Computed values

[PBEsol ΔSCF on r2SCAN+rVV10 geometries] (-111)-oriented monoclinic HfO2 after surface hydroxylation (2.3 × 10¹⁴ terminal and 2.3 × 10¹⁴ bridging OH groups/cm²), surface Hf atom (bonded to 6 O, and to N of the adsorbate; 1.5 Å below the adsorbate-free surface's top heavy atom) beside intact adsorbed HfCp(NMe2)3, coverage 0.76 × 10¹⁴ cm⁻² (remark: its lab check passed, but had no case like this; its calibration, in a metal, may not carry over; less sure for a transition metal in a compound): core-level Hf 4f7/2 binding energy (from the vacuum level of the adsorbate-free surface, calibrated to one measured line) = 21.07 eV